Simulation summary

With r2SCAN on HSE06 geometries, we obtain for a rhodium substitutional on hafnium (RhHf) in monoclinic HfO₂ (P2₁/c) (charge +2, spin 3/2, about C1 symmetry, nucleus: O with 3 Hf at 2.16 to 2.21 Å, 2.85 Å from the atom with the most spin) (remark: a lower, rearranged state exists) an eQV_zz/h at the ¹⁷O nucleus of -10.4 MHz and a spin-up minus spin-down electron count in the atom's Voronoi cell of 0.668 electrons.
Calculations on the calcium-silicon pair (CaZr–SiZr) in m-ZrO₂ (charge -1, spin 1/2, about C1 symmetry, nucleus: O with 1 O at 2.13 Å and 3 Zr at 2.18 to 2.26 Å, with the most spin) with r2SCAN on HSE06 geometries (remark: this charge is never the stable one) yield an eQV_zz/h at the ¹⁷O nucleus of -9.97 MHz and a spin-up minus spin-down electron count in the atom's Voronoi cell of 0.621 electrons.